Relaxed structures from a DFT study of Mo on Si's site at the C core of the basal 90° Shockley partial in SiC (P63mc)

They can include metastable forms and reference structures, such as a clean host or a free molecule. Learned potentials proposed many of the starting structures, and made any amorphous part.

The defect in the dipole's cell (C448MoSi447, charge +2), relaxed in r2SCAN:
896
Lattice="19.5527 -20.1928 -1.5565 17.7566 20.1928 1.5522 0 0 12.3107" pbc="T T T"
C 8.894 -5.512 -0.064
C 17.577 -17.964 -0.013
Si 19.368 -17.338 -0.008
C 19.453 -15.447 -0.009
Si 15.939 -14.794 -0.01
Si 21.24 -14.818 -0.01
C 15.969 -12.906 -0.01
C 21.282 -12.918 -0.011
Si 14.206 -12.276 -0.011
Si 19.51 -12.285 -0.01
Si 24.848 -12.3 -0.016
C 14.205 -10.405 -0.012
C 19.52 -10.394 -0.01
C 24.863 -10.392 -0.012
Si 12.43 -9.796 -0.014
Si 17.742 -9.765 -0.01
Si 23.081 -9.751 -0.01
Si 28.432 -9.756 -0.013
C 12.414 -7.923 -0.019
C 17.721 -7.873 -0.009
C 23.075 -7.841 -0.008
C 28.442 -7.828 -0.007
Si 8.885 -7.364 -0.036
Si 14.174 -7.29 -0.012
Si 19.489 -7.24 -0.008
Si 24.857 -7.197 -0.007
Si 30.235 -7.206 -0.015
C 14.133 -5.413 -0.009
C 19.436 -5.35 -0.006
C 24.829 -5.284 -0.002
C 30.262 -5.287 -0.02
Si 10.653 -4.907 -0.024
Si 5.414 -4.815 -0.022
Si 15.876 -4.752 -0.006
Si 21.2 -4.706 -0.007
Si 32.083 -4.691 -0.011
Si 26.619 -4.622 0.03
C 10.671 -3.076 -0.022
C 5.505 -2.921 -0.019
C 15.773 -2.859 0.002
C 21.086 -2.81 -0.01
C 32.164 -2.783 -0.016
Si 13.988 -2.262 0.004
Si 3.798 -2.239 0.009
Si 19.264 -2.199 -0.004
Si 24.647 -2.123 0.013
Si 30.377 -2.115 -0.028
C 13.759 -0.371 0.034
C 19.053 -0.313 -0.001
C 36.01 -0.302 -0.004
C 26.566 -2.684 0.087
C 4.064 -0.34 0.067
Si 11.946 0.206 0.061
Si 5.919 0.263 0.081
Si 27.182 0.544 0.354
Mo 9.131 0.276 1.113
C 8.102 -3.038 1.372
Si 25.066 0.537 1.419
C 20.23 -17.977 1.533
Si 22.035 -17.355 1.537
C 22.117 -15.461 1.531
C 16.804 -15.432 1.528
Si 18.583 -14.805 1.528
Si 23.913 -14.84 1.527
C 13.325 -12.885 1.529
C 18.622 -12.911 1.528
C 23.951 -12.932 1.525
Si 16.856 -12.281 1.528
Si 22.175 -12.29 1.528
C 11.549 -10.414 1.527
C 16.86 -10.399 1.528
C 22.189 -10.39 1.529
C 27.538 -10.401 1.526
Si 9.773 -9.813 1.524
Si 15.085 -9.779 1.528
Si 20.407 -9.76 1.529
Si 25.758 -9.749 1.528
C 9.766 -7.949 1.512
C 15.064 -7.897 1.527
C 20.391 -7.86 1.531
C 25.761 -7.828 1.531
Si 11.533 -7.338 1.526
Si 16.825 -7.258 1.53
Si 22.166 -7.224 1.531
Si 27.549 -7.188 1.536
C 6.264 -5.456 1.514
C 11.513 -5.477 1.528
C 16.773 -5.372 1.532
C 22.119 -5.328 1.532
C 27.557 -5.267 1.547
Si 8.04 -4.895 1.458
Si 13.247 -4.801 1.529
Si 18.527 -4.727 1.533
Si 23.891 -4.677 1.534
Si 29.384 -4.659 1.533
C 2.899 -2.865 1.54
C 13.169 -2.91 1.541
C 18.411 -2.833 1.535
C 23.777 -2.78 1.535
C 29.453 -2.759 1.533
Si 6.411 -2.362 1.509
Si 11.398 -2.347 1.521
Si 16.608 -2.218 1.542
Si 21.938 -2.177 1.533
Si 33.118 -2.176 1.528
C 21.695 -0.293 1.531
C 33.355 -0.281 1.506
Si 19.891 0.33 1.54
Si 35.163 0.339 1.527
Si 29.929 0.402 1.518
C 8.89 2.241 1.467
C 19.723 2.221 1.543
Si 5.167 2.814 1.547
Si 10.759 2.776 1.534
Si 16.149 2.821 1.547
Si 21.464 2.868 1.541
Si 31.859 2.898 1.544
C 5.244 4.708 1.539
C 10.678 4.671 1.537
C 16.062 4.711 1.544
C 21.393 4.75 1.546
C 31.92 4.779 1.543
Si 7.046 5.332 1.52
Si 12.469 5.321 1.543
Si 17.834 5.356 1.544
Si 28.425 5.459 1.548
C 7.074 7.243 1.531
C 12.441 7.229 1.543
C 17.795 7.25 1.544
C 23.116 7.282 1.547
C 28.425 7.32 1.543
Si 10.653 7.862 1.541
Si 16.01 7.87 1.544
Si 21.339 7.888 1.545
Si 26.649 7.914 1.548
C 10.657 9.777 1.544
C 16.006 9.765 1.545
C 21.328 9.765 1.543
C 26.643 9.773 1.538
Si 14.229 10.403 1.545
Si 19.557 10.397 1.544
Si 24.866 10.38 1.54
C 24.867 12.248 1.535
C 14.252 12.311 1.548
C 19.574 12.289 1.545
Si 16.042 12.93 1.547
Si 21.349 12.898 1.542
C 16.099 14.826 1.55
C 21.394 14.784 1.543
Si 17.895 15.45 1.549
Si 27.658 -2.103 1.601
C 11.077 -0.474 1.583
C 1.354 -0.313 1.55
C 16.383 -0.332 1.559
Si 3.159 0.311 1.565
Si 14.557 0.282 1.583
C 3.351 2.201 1.551
C 14.373 2.175 1.553
C 30.083 2.289 1.557
C 24.913 2.382 1.552
Si 26.662 2.996 1.599
C 26.664 4.845 1.572
Si 23.143 5.405 1.551
C 18.009 17.349 1.555
Si 16.258 17.994 1.553
C 6.856 -0.504 1.73
C 28.154 -0.242 1.717
C 8.321 -0.624 2.635
Si 8.833 -2.437 2.949
Si 8.885 -7.351 3.047
C 8.883 -5.488 3.026
Si 24.682 -2.125 3.045
C 30.801 -0.25 3.017
C 24.409 -0.24 3.004
Si 7.903 2.79 3.027
C 17.573 -17.964 3.066
Si 19.365 -17.338 3.069
C 19.45 -15.447 3.068
Si 15.949 -14.781 3.068
Si 21.237 -14.817 3.068
C 15.976 -12.899 3.068
C 21.28 -12.917 3.067
Si 14.208 -12.278 3.069
Si 19.509 -12.285 3.068
Si 24.849 -12.3 3.063
C 14.207 -10.408 3.067
C 19.519 -10.394 3.068
C 24.864 -10.392 3.066
Si 12.433 -9.8 3.065
Si 17.741 -9.767 3.068
Si 23.081 -9.751 3.068
Si 28.433 -9.755 3.068
C 12.42 -7.933 3.061
C 17.72 -7.874 3.068
C 23.075 -7.841 3.069
C 28.442 -7.827 3.076
Si 14.175 -7.29 3.064
Si 19.488 -7.241 3.069
Si 24.857 -7.198 3.07
Si 30.236 -7.206 3.077
C 14.135 -5.413 3.066
C 19.435 -5.351 3.072
C 24.832 -5.287 3.07
C 30.263 -5.287 3.085
Si 10.63 -4.858 3.054
Si 5.42 -4.814 3.061
Si 15.875 -4.75 3.071
Si 21.199 -4.708 3.071
Si 32.089 -4.698 3.075
Si 26.621 -4.624 3.075
C 10.593 -2.965 3.065
C 5.521 -2.92 3.06
C 15.767 -2.855 3.078
C 21.081 -2.814 3.072
C 32.181 -2.8 3.079
C 26.572 -2.688 3.076
Si 13.976 -2.254 3.084
Si 3.801 -2.243 3.073
Si 19.262 -2.2 3.075
Si 30.409 -2.12 3.071
C 13.672 -0.37 3.131
C 4.013 -0.341 3.093
C 19.046 -0.315 3.074
C 36.004 -0.301 3.075
Si 0.508 0.325 3.091
Si 5.806 0.271 3.143
Si 17.242 0.311 3.085
Si 22.547 0.363 3.051
Si 32.561 0.367 3.056
C 11.646 2.112 3.091
C 6.064 2.155 3.072
C 17.066 2.203 3.083
C 22.353 2.247 3.082
C 32.707 2.256 3.077
C 27.525 2.374 3.146
Si 13.448 2.779 3.093
Si 18.821 2.844 3.08
Si 24.067 2.933 3.102
Si 34.485 2.874 3.077
Si 29.278 3 3.09
C 7.939 4.684 3.052
C 13.37 4.678 3.083
C 18.737 4.73 3.082
C 24.029 4.8 3.1
C 29.298 4.848 3.083
Si 9.754 5.297 3.077
Si 15.153 5.335 3.084
Si 20.496 5.375 3.083
Si 25.78 5.446 3.106
Si 31.07 5.436 3.082
C 9.756 7.218 3.08
C 15.119 7.238 3.084
C 20.461 7.262 3.083
C 25.768 7.309 3.09
Si 7.975 7.875 3.076
Si 13.332 7.863 3.085
Si 18.681 7.879 3.083
Si 23.992 7.903 3.086
Si 29.31 7.917 3.082
C 13.331 9.769 3.085
C 18.672 9.766 3.083
C 23.982 9.769 3.08
Si 11.553 10.422 3.084
Si 16.898 10.4 3.084
Si 22.21 10.39 3.081
C 11.569 12.346 3.087
C 16.921 12.299 3.085
C 22.219 12.272 3.08
Si 18.702 12.919 3.084
Si 23.992 12.864 3.073
Si 13.368 12.951 3.085
C 18.758 14.811 3.086
C 13.413 14.853 3.086
Si 20.544 15.429 3.084
Si 15.225 15.467 3.088
C 15.33 17.368 3.089
Si 18.917 17.981 3.094
Si 11.773 0.202 3.181
Si 27.863 0.569 3.43
Si 8.353 0.234 4.38
C 8.061 -3.031 4.523
Si 29.982 0.541 4.488
C 8.785 2.096 4.521
C 20.229 -17.977 4.606
Si 22.032 -17.354 4.612
C 22.115 -15.461 4.605
C 16.802 -15.435 4.606
Si 18.582 -14.807 4.608
Si 23.911 -14.84 4.603
C 13.322 -12.891 4.607
C 18.621 -12.912 4.607
C 23.95 -12.932 4.601
Si 16.856 -12.281 4.607
Si 22.174 -12.29 4.605
C 11.55 -10.415 4.604
C 16.86 -10.399 4.607
C 22.189 -10.391 4.606
C 27.538 -10.403 4.604
Si 9.773 -9.814 4.599
Si 15.085 -9.777 4.606
Si 20.407 -9.759 4.607
Si 25.759 -9.749 4.606
C 9.767 -7.951 4.586
C 15.063 -7.894 4.605
C 20.393 -7.858 4.608
C 25.76 -7.826 4.609
Si 11.532 -7.334 4.592
Si 16.825 -7.258 4.607
Si 22.169 -7.221 4.608
Si 27.544 -7.178 4.614
C 6.258 -5.464 4.596
C 11.513 -5.47 4.587
C 16.772 -5.372 4.609
C 22.125 -5.323 4.609
C 27.535 -5.243 4.625
Si 8.023 -4.889 4.569
Si 13.253 -4.806 4.606
Si 18.526 -4.727 4.61
Si 23.902 -4.67 4.608
Si 29.34 -4.609 4.61
C 2.903 -2.859 4.614
C 13.186 -2.924 4.616
C 18.41 -2.833 4.613
C 23.811 -2.765 4.6
C 29.337 -2.632 4.606
Si 11.423 -2.378 4.634
Si 6.388 -2.299 4.612
Si 16.61 -2.219 4.616
Si 21.95 -2.175 4.604
Si 33.129 -2.176 4.609
C 1.373 -0.314 4.634
C 16.397 -0.332 4.62
C 21.699 -0.293 4.584
C 33.358 -0.282 4.606
Si 14.583 0.284 4.635
Si 19.89 0.329 4.604
Si 35.162 0.339 4.616
Si 25.114 0.393 4.596
C 3.366 2.193 4.634
C 14.391 2.178 4.624
C 19.718 2.22 4.618
C 24.957 2.286 4.631
C 30.136 2.387 4.622
Si 10.682 2.694 4.609
Si 5.19 2.798 4.639
Si 16.157 2.824 4.622
Si 21.459 2.868 4.618
Si 31.892 2.938 4.619
C 10.65 4.624 4.616
C 5.25 4.699 4.622
C 16.068 4.713 4.621
C 21.391 4.751 4.622
C 26.661 4.833 4.648
C 31.938 4.806 4.619
Si 7.052 5.323 4.608
Si 12.451 5.3 4.621
Si 17.837 5.357 4.621
Si 23.137 5.417 4.627
Si 28.424 5.448 4.631
C 7.075 7.239 4.614
C 12.433 7.218 4.621
C 17.797 7.252 4.622
C 23.113 7.289 4.624
C 28.425 7.313 4.623
Si 10.652 7.862 4.62
Si 16.012 7.871 4.622
Si 21.337 7.891 4.622
Si 26.65 7.913 4.626
C 10.657 9.777 4.622
C 16.006 9.766 4.622
C 21.327 9.767 4.62
C 26.643 9.771 4.617
Si 14.23 10.406 4.623
Si 19.557 10.398 4.622
Si 24.867 10.381 4.618
C 14.252 12.313 4.624
C 19.574 12.29 4.622
C 24.868 12.252 4.612
Si 16.042 12.931 4.624
Si 21.349 12.9 4.62
C 16.099 14.827 4.625
C 21.398 14.786 4.62
Si 17.895 15.452 4.626
C 18.009 17.352 4.63
Si 16.257 17.995 4.629
Si 27.385 -2.074 4.669
C 6.6 -0.391 4.693
Si 3.195 0.303 4.66
Si 26.665 2.977 4.672
C 11.014 -0.545 4.841
C 26.894 -0.235 4.781
C 9.49 -0.564 5.549
Si 8.98 -2.4 5.99
C 17.577 -17.965 6.142
Si 19.368 -17.339 6.146
C 19.452 -15.448 6.146
Si 15.939 -14.794 6.145
Si 21.238 -14.819 6.145
C 15.969 -12.906 6.145
C 21.281 -12.918 6.144
Si 14.206 -12.277 6.144
Si 19.51 -12.285 6.145
Si 24.849 -12.302 6.139
C 14.205 -10.405 6.144
C 19.52 -10.394 6.145
C 24.864 -10.393 6.144
Si 12.43 -9.796 6.143
Si 17.742 -9.766 6.145
Si 23.082 -9.752 6.145
Si 28.433 -9.756 6.143
C 12.414 -7.923 6.138
C 17.721 -7.873 6.145
C 23.075 -7.842 6.147
C 28.443 -7.828 6.148
Si 8.885 -7.364 6.124
Si 14.174 -7.288 6.144
Si 19.489 -7.241 6.147
Si 24.857 -7.197 6.148
Si 30.236 -7.205 6.14
C 8.894 -5.515 6.1
C 14.133 -5.41 6.148
C 19.437 -5.35 6.148
C 30.262 -5.287 6.136
Si 10.649 -4.899 6.139
Si 5.41 -4.815 6.134
Si 15.877 -4.751 6.15
Si 21.201 -4.706 6.147
Si 32.084 -4.691 6.145
C 5.494 -2.924 6.133
C 21.086 -2.81 6.145
C 32.164 -2.783 6.139
Si 19.265 -2.199 6.15
Si 30.377 -2.114 6.128
C 24.25 -0.26 6.107
C 36.012 -0.303 6.148
C 30.644 -0.22 6.082
Si 22.49 0.356 6.134
Si 32.504 0.373 6.127
C 11.684 2.12 6.145
Si 7.944 2.739 6.113
C 7.953 4.656 6.136
C 24.829 -5.284 6.153
Si 26.618 -4.622 6.186
C 10.657 -3.066 6.151
C 15.776 -2.859 6.157
C 26.566 -2.684 6.243
Si 13.994 -2.259 6.16
Si 3.793 -2.237 6.164
Si 24.646 -2.123 6.168
C 13.784 -0.369 6.181
C 4.057 -0.342 6.224
C 19.054 -0.313 6.152
Si 11.993 0.225 6.223
Si 0.504 0.325 6.164
Si 17.237 0.311 6.163
C 6.093 2.148 6.189
C 17.064 2.203 6.163
C 22.345 2.247 6.154
C 32.697 2.256 6.156
C 27.514 2.355 6.223
Si 13.464 2.795 6.156
Si 18.821 2.842 6.16
Si 24.063 2.936 6.153
Si 34.482 2.87 6.158
Si 29.269 2.953 6.176
C 13.378 4.688 6.159
C 18.737 4.729 6.16
C 24.026 4.801 6.16
C 29.292 4.819 6.168
Si 9.757 5.291 6.152
Si 15.158 5.34 6.159
Si 20.497 5.374 6.161
Si 25.78 5.444 6.18
Si 31.063 5.426 6.16
C 9.756 7.216 6.156
C 15.122 7.24 6.16
C 20.461 7.262 6.161
C 25.768 7.308 6.167
Si 7.976 7.874 6.154
Si 13.334 7.862 6.159
Si 18.681 7.879 6.161
Si 23.991 7.902 6.163
Si 29.31 7.918 6.16
C 13.333 9.767 6.16
C 18.672 9.766 6.16
C 23.982 9.768 6.157
Si 11.556 10.417 6.161
Si 16.898 10.4 6.161
Si 22.21 10.389 6.159
C 11.575 12.335 6.165
C 16.92 12.3 6.162
C 22.217 12.27 6.158
Si 13.371 12.949 6.165
Si 18.702 12.92 6.162
Si 23.99 12.861 6.152
C 13.419 14.85 6.168
C 18.758 14.812 6.163
Si 20.544 15.432 6.161
Si 15.228 15.466 6.166
C 15.337 17.366 6.168
Si 18.92 17.981 6.17
Si 5.923 0.251 6.284
Si 27.182 0.544 6.51
Si 9.418 0.204 7.369
C 8.072 -3.035 7.526
Si 8.031 -4.886 7.617
Si 25.066 0.537 7.574
C 8.966 2.098 7.58
C 20.228 -17.979 7.688
Si 22.032 -17.356 7.689
C 22.115 -15.462 7.685
C 16.804 -15.433 7.683
Si 18.582 -14.806 7.683
Si 23.912 -14.842 7.678
C 13.325 -12.886 7.684
C 18.622 -12.912 7.683
C 23.95 -12.933 7.68
Si 16.856 -12.281 7.683
Si 22.174 -12.29 7.682
C 11.549 -10.415 7.682
C 16.86 -10.399 7.683
C 22.189 -10.391 7.684
C 27.539 -10.403 7.68
Si 9.773 -9.814 7.68
Si 15.085 -9.779 7.683
Si 20.407 -9.76 7.684
Si 25.759 -9.75 7.682
C 9.767 -7.95 7.668
C 15.065 -7.897 7.681
C 20.391 -7.86 7.686
C 25.762 -7.828 7.686
Si 11.533 -7.334 7.682
Si 16.826 -7.259 7.684
Si 22.166 -7.224 7.686
Si 27.549 -7.188 7.691
C 6.258 -5.458 7.67
C 11.514 -5.472 7.685
C 16.775 -5.373 7.687
C 22.119 -5.329 7.688
C 27.557 -5.266 7.702
Si 13.246 -4.794 7.685
Si 18.528 -4.727 7.688
Si 23.891 -4.677 7.69
Si 29.385 -4.659 7.689
C 2.892 -2.869 7.694
C 13.173 -2.902 7.697
C 18.415 -2.833 7.69
C 23.777 -2.78 7.691
C 29.454 -2.759 7.689
Si 6.374 -2.362 7.678
Si 11.404 -2.32 7.682
Si 16.614 -2.219 7.696
Si 21.937 -2.177 7.689
Si 33.119 -2.176 7.683
C 11.163 -0.427 7.745
C 1.346 -0.315 7.705
C 16.395 -0.332 7.712
C 21.694 -0.293 7.686
C 33.356 -0.282 7.66
Si 3.15 0.306 7.72
Si 14.577 0.283 7.735
Si 19.889 0.329 7.695
Si 35.164 0.338 7.681
Si 29.93 0.401 7.674
C 3.349 2.197 7.707
C 14.379 2.176 7.707
C 19.722 2.22 7.698
C 30.083 2.289 7.712
C 24.913 2.382 7.708
Si 5.174 2.806 7.703
Si 10.752 2.761 7.677
Si 16.151 2.822 7.702
Si 21.464 2.868 7.697
Si 31.859 2.897 7.699
C 5.244 4.704 7.695
C 10.685 4.662 7.691
C 16.065 4.712 7.7
C 21.393 4.75 7.701
C 26.663 4.845 7.728
C 31.92 4.779 7.699
Si 7.051 5.318 7.672
Si 12.468 5.319 7.698
Si 17.835 5.356 7.699
Si 23.143 5.405 7.706
Si 28.425 5.459 7.703
C 7.074 7.237 7.688
C 12.442 7.228 7.698
C 17.796 7.251 7.699
C 23.116 7.282 7.702
C 28.424 7.32 7.698
Si 10.654 7.859 7.697
Si 16.011 7.871 7.7
Si 21.339 7.888 7.7
Si 26.649 7.914 7.703
C 10.657 9.776 7.7
C 16.006 9.766 7.7
C 21.328 9.765 7.698
C 26.643 9.773 7.694
Si 14.23 10.403 7.701
Si 19.557 10.396 7.699
Si 24.866 10.38 7.696
C 24.866 12.248 7.69
C 14.253 12.311 7.703
C 19.573 12.288 7.7
Si 16.042 12.93 7.702
Si 21.347 12.898 7.697
C 16.099 14.826 7.704
C 21.391 14.783 7.697
Si 17.895 15.451 7.703
C 18.01 17.349 7.707
Si 16.26 17.994 7.706
Si 27.658 -2.103 7.757
Si 26.662 2.996 7.754
C 6.743 -0.523 7.904
C 28.155 -0.242 7.873
C 8.264 -0.53 8.605
Si 8.812 -2.363 9.065
Si 7.935 2.727 9.133
C 17.573 -17.964 9.222
Si 19.364 -17.338 9.225
C 19.45 -15.447 9.223
Si 15.949 -14.781 9.223
Si 21.237 -14.817 9.222
C 15.976 -12.899 9.223
C 21.28 -12.917 9.222
Si 14.208 -12.279 9.224
Si 19.509 -12.285 9.223
Si 24.85 -12.302 9.215
C 14.207 -10.408 9.222
C 19.519 -10.395 9.223
C 24.865 -10.393 9.221
Si 12.433 -9.801 9.22
Si 17.741 -9.767 9.223
Si 23.082 -9.752 9.223
Si 28.433 -9.756 9.222
C 12.421 -7.934 9.214
C 17.72 -7.875 9.224
C 23.076 -7.842 9.225
C 28.442 -7.828 9.231
Si 8.884 -7.349 9.201
Si 14.177 -7.29 9.218
Si 19.489 -7.241 9.225
Si 24.857 -7.198 9.225
Si 30.236 -7.206 9.232
C 8.881 -5.488 9.176
C 14.138 -5.413 9.218
C 19.435 -5.351 9.227
C 24.831 -5.287 9.226
C 30.263 -5.287 9.24
Si 5.41 -4.822 9.218
Si 10.621 -4.844 9.203
Si 15.878 -4.75 9.226
Si 21.199 -4.708 9.227
Si 32.089 -4.698 9.23
Si 26.621 -4.624 9.231
C 5.498 -2.941 9.225
C 10.576 -2.947 9.208
C 15.777 -2.856 9.232
C 21.081 -2.814 9.228
C 32.182 -2.8 9.234
C 26.572 -2.688 9.231
Si 13.991 -2.254 9.237
Si 3.786 -2.249 9.233
Si 19.263 -2.2 9.231
Si 24.681 -2.125 9.2
Si 30.409 -2.12 9.226
C 19.047 -0.315 9.231
C 30.802 -0.25 9.172
C 36.002 -0.301 9.231
C 24.408 -0.24 9.159
Si 0.504 0.323 9.247
Si 17.243 0.311 9.244
Si 22.546 0.363 9.207
Si 32.562 0.367 9.211
C 6.064 2.133 9.225
C 11.66 2.113 9.247
C 17.065 2.203 9.24
C 22.352 2.247 9.237
C 32.707 2.256 9.233
Si 13.452 2.783 9.248
Si 18.821 2.844 9.236
Si 34.485 2.873 9.232
Si 29.278 3 9.246
C 7.95 4.647 9.189
C 13.373 4.681 9.239
C 18.737 4.73 9.238
C 29.298 4.848 9.238
Si 9.756 5.286 9.223
Si 15.155 5.336 9.239
Si 20.496 5.375 9.239
Si 31.07 5.436 9.237
C 9.755 7.212 9.234
C 15.12 7.239 9.239
C 20.461 7.262 9.239
C 25.768 7.309 9.246
Si 7.976 7.873 9.227
Si 13.332 7.863 9.239
Si 18.681 7.879 9.238
Si 23.991 7.903 9.241
Si 29.31 7.916 9.238
C 13.331 9.769 9.24
C 18.671 9.766 9.238
C 23.982 9.768 9.235
Si 11.554 10.421 9.239
Si 16.898 10.4 9.239
Si 22.21 10.389 9.236
C 11.569 12.346 9.242
C 16.919 12.299 9.24
C 22.217 12.27 9.235
Si 18.7 12.918 9.24
Si 23.99 12.864 9.229
Si 13.368 12.951 9.241
C 18.756 14.81 9.241
C 13.414 14.853 9.241
Si 20.54 15.427 9.239
Si 15.225 15.467 9.243
C 15.331 17.368 9.243
Si 18.914 17.98 9.248
C 13.712 -0.37 9.289
C 3.973 -0.348 9.263
Si 5.762 0.242 9.292
Si 11.849 0.208 9.325
C 27.526 2.374 9.301
Si 24.067 2.933 9.257
C 24.028 4.8 9.255
Si 25.779 5.446 9.261
Si 27.864 0.569 9.586
Si 8.34 0.203 10.406
Si 29.982 0.541 10.643
C 9.768 -7.951 10.739
Si 11.532 -7.333 10.743
C 11.514 -5.469 10.734
Si 8.022 -4.882 10.71
C 8.057 -3.019 10.652
C 21.699 -0.293 10.74
C 8.787 2.082 10.676
Si 7.053 5.316 10.739
C 20.228 -17.976 10.763
Si 22.031 -17.352 10.765
C 22.116 -15.46 10.76
C 16.803 -15.435 10.762
Si 18.582 -14.807 10.763
Si 23.912 -14.839 10.754
C 13.322 -12.891 10.763
C 18.622 -12.912 10.762
C 23.951 -12.931 10.755
Si 16.856 -12.281 10.763
Si 22.175 -12.29 10.76
C 11.55 -10.415 10.758
C 16.86 -10.399 10.763
C 22.189 -10.391 10.761
C 27.538 -10.404 10.757
Si 9.774 -9.814 10.754
Si 15.085 -9.778 10.761
Si 20.407 -9.759 10.762
Si 25.758 -9.749 10.76
C 15.064 -7.895 10.76
C 20.393 -7.858 10.763
C 25.76 -7.826 10.765
Si 16.825 -7.258 10.763
Si 22.169 -7.221 10.764
Si 27.544 -7.179 10.769
C 6.258 -5.466 10.751
C 16.773 -5.373 10.765
C 22.125 -5.323 10.765
C 27.535 -5.243 10.781
Si 13.256 -4.811 10.757
Si 18.527 -4.727 10.766
Si 23.902 -4.67 10.764
Si 29.34 -4.609 10.765
C 2.898 -2.863 10.777
C 13.197 -2.931 10.763
C 18.411 -2.834 10.77
C 23.811 -2.765 10.756
C 29.337 -2.632 10.761
Si 11.437 -2.39 10.765
Si 6.38 -2.308 10.757
Si 16.611 -2.219 10.774
Si 21.949 -2.175 10.76
Si 33.129 -2.177 10.765
Si 27.385 -2.074 10.824
C 6.604 -0.408 10.835
C 1.361 -0.315 10.797
C 16.399 -0.333 10.784
C 33.357 -0.283 10.762
Si 3.176 0.303 10.815
Si 14.587 0.284 10.8
Si 19.889 0.329 10.761
Si 35.161 0.339 10.772
Si 25.114 0.393 10.751
C 3.36 2.193 10.788
C 14.388 2.177 10.784
C 19.718 2.22 10.774
C 24.957 2.286 10.787
C 30.136 2.386 10.777
Si 10.681 2.691 10.755
Si 5.184 2.794 10.774
Si 16.156 2.824 10.78
Si 21.459 2.868 10.774
Si 31.892 2.938 10.774
Si 26.665 2.977 10.827
C 10.65 4.621 10.77
C 5.25 4.695 10.772
C 16.067 4.712 10.777
C 21.391 4.751 10.777
C 26.661 4.833 10.803
C 31.938 4.806 10.775
Si 12.45 5.298 10.774
Si 17.836 5.357 10.777
Si 23.137 5.417 10.783
Si 28.424 5.448 10.786
C 7.075 7.234 10.761
C 12.433 7.217 10.776
C 17.797 7.251 10.777
C 23.113 7.289 10.78
C 28.425 7.313 10.779
Si 10.652 7.86 10.772
Si 16.012 7.871 10.777
Si 21.337 7.89 10.778
Si 26.65 7.912 10.782
C 10.657 9.776 10.776
C 16.006 9.766 10.778
C 21.326 9.767 10.776
C 26.643 9.771 10.772
Si 14.23 10.405 10.778
Si 19.556 10.396 10.777
Si 24.867 10.381 10.772
C 14.252 12.313 10.779
C 19.571 12.287 10.778
C 24.867 12.252 10.767
Si 16.042 12.931 10.779
Si 21.346 12.896 10.775
C 16.098 14.827 10.781
C 21.39 14.779 10.776
Si 17.894 15.451 10.781
C 18.008 17.351 10.787
Si 16.256 17.994 10.785
C 11.059 -0.557 10.937
C 26.894 -0.235 10.936
C 9.554 -0.607 11.52
Si 8.996 -2.418 12.115
C 30.643 -0.22 12.237
Si 7.908 2.779 12.229
C 24.251 -0.26 12.262
Si 0.501 0.326 12.323
Si 17.236 0.31 12.324
Si 22.491 0.357 12.289
Si 32.503 0.374 12.282
C 11.66 2.109 12.308
C 6.081 2.152 12.338
C 17.063 2.203 12.32
C 22.346 2.247 12.309
C 32.697 2.256 12.311
Si 13.456 2.789 12.314
Si 18.821 2.842 12.316
Si 24.063 2.936 12.309
Si 34.482 2.87 12.314
Si 29.269 2.953 12.331
C 7.945 4.677 12.281
C 13.373 4.683 12.315
C 18.737 4.728 12.316
C 24.027 4.801 12.315
C 29.292 4.819 12.324
Si 9.757 5.296 12.3
Si 15.156 5.337 12.314
Si 20.496 5.374 12.317
Si 25.78 5.444 12.335
Si 31.063 5.426 12.316
C 9.756 7.218 12.311
C 15.12 7.238 12.315
C 20.461 7.262 12.317
C 25.768 7.308 12.322
Si 7.975 7.873 12.305
Si 13.333 7.862 12.313
Si 18.68 7.879 12.316
Si 23.991 7.902 12.318
Si 29.31 7.918 12.315
C 13.333 9.767 12.315
C 18.671 9.766 12.316
C 23.982 9.768 12.313
Si 11.556 10.417 12.316
Si 16.898 10.399 12.317
Si 22.21 10.389 12.314
C 11.575 12.334 12.32
C 16.919 12.299 12.318
C 22.217 12.269 12.313
Si 13.371 12.949 12.32
Si 18.701 12.919 12.317
Si 23.991 12.86 12.307
C 13.419 14.85 12.323
C 18.756 14.811 12.319
Si 20.542 15.43 12.318
Si 15.228 15.466 12.322
C 15.337 17.366 12.325
Si 18.916 17.98 12.33
C 27.514 2.355 12.378
